Simulation summary

We ran transition-state theory on r2SCAN+rVV10 on the reaction [C2F3O2]* + HfCl4 → Cl* + [C2F3O2]HfCl3 at a full inhibitor layer of CF3COOH (bound by CF3COOH + OH* → C2O2F3* + H2O; 3.4 per nm²), less one molecule per cell, on amorphous SiO$_{2}$ surface bearing 4.1 OH groups per nm² (10 Pa gas pressure, 1.45 nm² cell) (remark: not checked against measurements; one patch of a glass that a learned potential made; the slab has a lower form; with estimated vibrations) and found that its log10 A (s⁻¹), reaction from the adsorbed state, 250 °C is 13.1 and its decadic logarithm of the rate coefficient in s⁻¹ for reaction out of the adsorbed state at 250 °C is -0.4.
When the reaction HfCl4 → HfCl3* + Cl* at a full inhibitor layer of pivalic acid (bound by tBuCOOH → C5H9O2* + ½ H2; 3.8 per nm²), less one molecule per cell, on clean (0001) facet of Ru (10 Pa gas pressure, 1.57 nm² cell) is calculated with transition-state theory on r2SCAN+rVV10 (remark: not checked against measurements; from a constrained structure, not a true saddle; the inhibitors move aside, over an unknown barrier; the rate leaves out the wait in a deeper state, so may be far too fast; the top may be a constrained point on the way into the layer; with estimated vibrations), the log10 A (s⁻¹), reaction from the adsorbed state, 250 °C is 13.0 and the decadic logarithm of the rate coefficient in s⁻¹ for reaction out of the adsorbed state at 250 °C is 7.8.
We ran transition-state theory on r2SCAN+rVV10 on the reaction Hf(NMe2)4 → C8H23HfN4* + H* (by C-H scission; Hf(NMe2)4 = tetrakis(dimethylamido)hafnium) at a full inhibitor layer of CF3COOH (bound by CF3COOH → C2OF3* + O* + ½ H2; 3.4 per nm²), less one molecule per cell, on clean (110) facet of W (10 Pa gas pressure, 1.48 nm² cell) (remark: not checked against measurements; the adsorbed precursor is ionized, so this holds only at about one per cell; with estimated vibrations) and found that its log10 A (s⁻¹), reaction from the adsorbed state, 250 °C is 8.5 and its decadic logarithm of the rate coefficient in s⁻¹ for reaction out of the adsorbed state at 250 °C is 9.0.
We ran transition-state theory on r2SCAN+rVV10 on the reaction [C2H3O2]* + Hf(MeCp)2Me(OMe) → Me* + [C2H3O2]Hf(MeCp)2(OMe) (Hf(MeCp)2Me(OMe) = methoxo(methyl)bis(methylcyclopentadienyl)hafnium) at a full inhibitor layer of acetic acid (bound by AcOH + NH2* → C2H3O2* + NH3; 4.3 per nm²) on a-Si$_{3}$N$_{4}$ slab terminated by NH$_{2}$ (4.3 nm⁻²) and NH (4.3 nm⁻²) (10 Pa gas pressure, 1.16 nm² cell) (remark: not checked against measurements; an unconfirmed saddle; its edge-sharing tetrahedra may be unusually reactive; one patch of a glass that a learned potential made; the slab has a lower form; with estimated vibrations) and found that its log10 A (s⁻¹), reaction from the adsorbed state, 250 °C is 9.8 and its decadic logarithm of the rate coefficient in s⁻¹ for reaction out of the adsorbed state at 250 °C is -17.5.